Calculated properties

Q: What does r2SCAN give for the (130) surface of Hf3AlN in Cmcm?
A: The specific surface energy is 2.0 J/m2.

Task: estimate the r2SCAN+rVV10 result for the (211) surface plane of Th3P4-type Nd3Se4.
Answer: specific surface energy 0.8 J/m2

Q: What does r2SCAN give for the (10-12) surface of hcp Sc in P63/mmc?
A: The specific surface energy is 1.3 J/m2.

Task: estimate the r2SCAN result for the (211) surface plane of Co2NiGe2 in Pmma.
Answer: specific surface energy 1.8 J/m2

Q: What does r2SCAN give for the (021) surface plane of Y24AgAl7O48 in Cm?
A: The specific surface energy is 1.1 J/m2.

Task: estimate the r2SCAN+rVV10 result for the (001) surface plane of ordered Mg0.4Cd0.6Se in I-4m2.
Answer: specific surface energy 0.6 J/m2

Task: estimate the r2SCAN+rVV10 result for the (021) surface plane of YbAu3 in Pmmn.
Answer: specific surface energy 1.2 J/m2

Q: What does r2SCAN give for the (10-11) surface plane of Ni2As in P-62m (spin-unpolarized)?
A: The specific surface energy is 0.9 J/m2.

Task: estimate the r2SCAN+U result for the (010) surface of Sr2Cr2F10·H2O in Cmce.
Answer: specific surface energy 0.8 J/m2

Q: What does r2SCAN give for the (011) surface plane of Tl3BSe3 in P21/m?
A: The specific surface energy is 0.1 J/m2.

Task: estimate the r2SCAN+rVV10 result for the (10-14) surface plane of CaPbTe2 in R-3m.
Answer: specific surface energy 0.4 J/m2

Task: estimate the r2SCAN+rVV10 result for the (103) surface of Ag2CdGeSe4 in I-4.
Answer: specific surface energy 0.5 J/m2

Q: What does r2SCAN give for the (105) surface plane of NbAs in I41md?
A: The specific surface energy is 2.0 J/m2.

Task: estimate the PBEsol result for the (210) surface plane of NbGe in P213.
Answer: specific surface energy 2.1 J/m2

Q: What does r2SCAN give for the (001) surface of Ag3InF6 in P21/c?
A: The specific surface energy is 0.4 J/m2.

Task: estimate the r2SCAN result for the (001) surface of Th2CN in P4/mmm.
Answer: specific surface energy 1.0 J/m2

Task: estimate the r2SCAN+rVV10 result for the (100) surface plane of PbBi2S4 in Pnma.
Answer: specific surface energy 0.4 J/m2

Q: What does r2SCAN give for the (20-1) surface plane of Y4Zr3O12 in P-1?
A: The specific surface energy is 1.2 J/m2.

Q: What does LDA give for the (130) surface of Zr3RuO in Cmcm?
A: The specific surface energy is 1.9 J/m2.

Q: What does r2SCAN give for the (0001) surface plane of InHf3N2 in P63/mmc?
A: The specific surface energy is 1.8 J/m2.

Task: estimate the r2SCAN result for the (112) surface plane of SrCdGa3 in I-4m2.
Answer: specific surface energy 0.8 J/m2

Q: What does r2SCAN+rVV10 give for the (100) surface plane of Ba2SnSb3 in Pnma?
A: The specific surface energy is 0.4 J/m2.

Q: What does r2SCAN give for the (010) surface plane of Ca5LaGeSbN2 in Pmmm?
A: The specific surface energy is 0.9 J/m2.

Q: What does r2SCAN give for the (331) surface plane of NdMgCu4 in F-43m?
A: The specific surface energy is 1.3 J/m2.